Simulation summary

1. LaYAlScO6 (space group R3): DFT (r2SCAN) mean electron effective mass 0.70 electron masses